At the r2SCAN meta-GGA level, Ba3Nb6Si4O26 (P-62m) shows a formation enthalpy of -3.10 eV per atom.